Computed values

1. CaLaAsTe [R3m]: MVS effective mass of electrons 0.37 m₀
2. ordered Ge0.25Sn0.625Si0.125 [Cmm2]: DFT (PBEsol) formation energy from the elements 0.16 eV per atom
3. Mg2Al2Te4Se [P-3m1], +0.5% uniaxial strain along [1-100]: r²SCAN+D3(BJ) calculated energy gap 1.19 eV
4. Ba2AuO2Cl [R-3m]: PBEsol+D3(BJ) calculated energy gap 2.34 eV